Computed values

α-quartz SiO2(0001) with 9.7 F per nm², etch step (*O)2SiF2 + CF4(g) → (*O)SiF3 + *OCF3 (CF4 breaking the Si-O back bond), 1.44 nm² cell
functional: r²SCAN+rVV10
length of the new Si-F bond in the product: 1.56 Å
length of the new O-C bond in the product: 1.35 Å

Si(100)-(2×1):H with one H on each dimer atom, etch step (*Ge)2(*GeH)SiF + HF(g) → (*Ge)2SiF2 + *GeH2 (HF breaking the Si-Ge dimer bond; Ge in place of three of the site's Si neighbours), in-plane supercell area: 1.18 nm2
functional: r²SCAN+rVV10
length of the new Si-F bond in the product: 1.60 Å
length of the new Ge-H bond in the product: 1.52 Å

amorphous Si3N4 with 4.3 NH2 and 4.3 NH per nm², etch step (*N)2SiF2 + HF(g) + NH3(g) → (*N)SiF3 + *NH + NH3(g) (HF breaking the Si-N back bond, with NH3 as the proton's relay; once the site has reacted with 1 HF), at the Si that starts bonded to F at 1.59, F at 1.61, N at 1.73 and N at 1.75 Å, whose 1.75 Å bond breaks, 1.16 nm² cell
functional: r²SCAN+rVV10
remark: its edge-sharing tetrahedra may be unusually reactive; one patch of a glass that a learned potential made; one site of one small amorphous model; the surface is metastable, as it has a lower form
length of the new Si-F bond in the product: 1.61 Å
length of the new N-H bond in the product: 1.02 Å